Simulation summary

Cu3Ca2 [P-3m1] was studied in PBEsol, where its atomic volume equals 23 Å³ per atom.